Computed values

At the r2SCAN level, a polar-face SiO$_2$/4H-SiC structure with one Si atom near the interface replaced by P (4H-SiC(0001) Si-face/SiO$_2$, interface no. 1, 0.8 Å on the semiconductor side) (remark: one site in one model; a metastable level in HSE06; the same calculation in HSE06 missed its lab check) shows a position of the +1/0 charge transition level relative to the valence-band maximum of 4H-SiC of 2.60 eV and a position of the 0/-1 charge transition level relative to the valence-band maximum of 4H-SiC of 2.07 eV.